Computed values

- hydroxylated cubic bixbyite In2O3(111) with 3.4 bridging OH groups per nm², reaction O-InMe(dmp)* + H2O → O-In(OH)(dmp)* + CH4 (co-reactant's ligand exchange; following O-H* + InMe2(dmp) → O-InMe(dmp)* + CH4; the grafted In is bonded to one O and one OH of the surface; dmp = 3-dimethylaminopropyl), 1.78 nm² cell: r2SCAN+rVV10 (remark: the saddle covers only part of the step) change in activation energy on including ZPE, with the adsorbed state as the initial state -0.18 eV, ZPE(TS) − ZPE(separated reactants) -0.06 eV
- H-terminated Ge(100)-(2×1) (one H per dimer atom), etch step (*Ge)2(*GeH)GeF + H2O(g) → (*Ge)2GeF(OH) + *GeH2 (H2O breaking the Ge-Ge dimer bond), 1.28 nm² cell: r2SCAN+rVV10 ΔE_ZPE, adsorbed reactant to TS 0.00 eV, ZPE correction to E_ads (before reaction) 0.06 eV
- β-Si3N4(0001) slab capped with 6.0 OH/nm² and 6.0 NH/nm², etch step (*N)2(*NH)Si(OH) + HF(g) + HF(g) → (*N)(*NH)SiF(OH) + *NH + HF(g) (HF breaking the Si-N back bond (to *N), with a second HF as the proton's relay), 1.50 nm² cell: r2SCAN+rVV10 (remark: the saddle may be that of another motion; the surface is metastable, as it has a lower form) ΔE_ZPE, adsorbed reactant to TS 0.04 eV, ΔZPE (separated reactants → TS) 0.19 eV
- α-cristobalite SiO2(101) with 4.9 single silanols per nm², reaction O-Al(OMe)2* + H2O → O-Al(OH)(OMe)* + MeOH (co-reactant's ligand exchange; following O-H* + Al(OMe)3 → O-Al(OMe)2* + MeOH; the grafted Al is bonded to one O and one OH of the surface), 1.63 nm² cell: r2SCAN+rVV10 change in zero-point energy from the adsorbed initial state to the transition state -0.09 eV, ΔZPE (separated reactants → transition state) -0.01 eV, ZPE correction to E_ads (before reaction) 0.08 eV, vibrational zero-point energy of the separated products relative to the separated reactants 0.04 eV
- amorphous Si2N2O with 1.7 × 10¹⁴ NH2/cm², 3.4 × 10¹⁴ OH/cm² and 3.4 × 10¹⁴ NH/cm², etch step (*NH)2(*O)Si(OH) + HF(g) → (*NH)2(*O)SiF + H2O(g) (HF replacing OH), at the Si that starts bonded to O at 1.62, O at 1.66, N at 1.70 and N at 1.73 Å, whose 1.62 Å bond breaks, 1.18 nm² cell: r2SCAN+rVV10 (remark: one patch of a glass that a learned potential made; one site of one small amorphous model; the surface is metastable, as it has a lower form) ΔE_ZPE, adsorbed reactant to TS 0.00 eV, ZPE correction to E_ads (before reaction) 0.05 eV
- (0001) facet of LaF3, ligand transfer F* + AlCl2(CH3) → Cl* + AlFCl(CH3), which hands Cl to a top La atom (originally bonded to 9 F), 1.33 nm² cell: r2SCAN+rVV10 (remark: other bonds change too) ZPE(TS) − ZPE(adsorbed state) 0.00 eV, ΔZPE of the transition state relative to the separated reactants 0.04 eV, difference in zero-point vibrational energy between the separated products and the separated reactants 0.01 eV
- clean GaAs(111)A-2×2, reaction Sb(CH3)3(g) → Sb(CH3)2* + CH3* (dissociative adsorption; Sb(CH3)2 goes to the Ga atom and CH3 to the As atom) at two bonded surface atoms (bare Ga and bare As), 1.66 nm² cell: r2SCAN+rVV10 (remark: a structure isn't fully relaxed) change in activation energy on including ZPE, with the adsorbed state as the initial state -0.07 eV, ZPE(TS) − ZPE(separated reactants) -0.03 eV
- Ge/Si(001)-2×1 with its top layer made of Ge and nothing else adsorbed, reaction SnH2* → SnH* + H* (decomposition of an adsorbed fragment; the group's H moves to a surface Ge atom that is bonded to its site) bridging neighbouring atoms of two dimers in one row (Ge and Ge), 2.36 nm² cell: r2SCAN+rVV10 (remark: the reference surface relaxed to a lower form) ΔZPE‡ -0.05 eV, zero-point correction to the reaction energy 0.02 eV
- hydroxylated monoclinic HfO2(-111), with 2.3 terminal OH and 2.3 bridging OH per nm², reaction O-H* + GeI4 → O-GeI3* + HI (first ligand exchange), 1.31 nm² cell: r2SCAN+rVV10 (remark: the saddle may be that of another motion) zero-point correction to the activation barrier (from an intermediate) -0.13 eV, ΔZPE (separated reactants → transition state) 0.02 eV
- 5-fold site of α-AlF3(01-12), ligand transfer F* + SiHCl(CH3)2 → H* + SiFCl(CH3)2, which hands H to a top Al atom (originally bonded to 5 F), 1.92 nm² cell: r2SCAN+rVV10 ZPE(TS) − ZPE(adsorbed state) -0.02 eV, ΔZPE of the transition state relative to the separated reactants 0.02 eV, zero-point energy correction to the pre-reaction adsorption energy 0.05 eV, difference in zero-point vibrational energy between the separated products and the separated reactants -0.01 eV
- AlN(10-10) whose top Al and N atoms carry one OH and one H respectively, etch step *NH + HF(g) → F (on 1 Al) + *NH-H (HF splitting its H-F bond), 0.93 nm² cell: r2SCAN+rVV10 (remark: the surface is metastable, as it has a lower form) ZPE(TS) − ZPE(adsorbed state) -0.08 eV, ΔZPE of the transition state relative to the separated reactants 0.01 eV, zero-point energy correction to the pre-reaction adsorption energy 0.09 eV, ΔZPE of reaction (separated reactants → product) 0.11 eV
- otherwise H-covered Si(001)-(2×1) with SB steps (rebonded), reaction Ge2H6(g) → Ge2H5* + H* (dissociative adsorption) at the two atoms of the upper terrace's last dimer (bare Si and bare Si), 4.73 nm² cell: r2SCAN+rVV10 change in activation energy on including ZPE, with the adsorbed state as the initial state -0.02 eV, ZPE(TS) − ZPE(separated reactants) -0.01 eV, ΔZPE_ads before reaction 0.00 eV, ΔZPE of reaction (separated reactants → product) 0.03 eV